DFT results

- Cs2GeCl4Br2(100) surface in I4/mmm, d_slab = 11.1 Å: AM05 surface energy 0.1 J/m²
- La3Ir2PtSn3(10-10) surface in P-62m, d_slab = 13.0 Å: PBEsol surface energy 1.2 J/m²